Computed values

Compound	Space group	Functional	Bader partial charge averaged over Ba sites [e]	Bader partial charge averaged over Sr sites [e]	Bader partial charge averaged over Cu sites [e]
BaSrCu3	#156	r²SCAN+rVV10	0.82	0.66	-0.49